Calculated properties

| Formula | Symmetry | Theory | Result |
|---|---|---|---|
| C12H9ClN2O4 | #2 | r2SCAN+rVV10 | calculated band gap 2.78 eV |
| LuWO4Cl | #2 | r²SCAN | mean Bader basin volume (Lu) 12.1 Å³; mean Bader basin volume (W) 11.1 Å³; mean Bader basin volume (O) 15.8 Å³; mean Bader basin volume (Cl) 29.9 Å³ |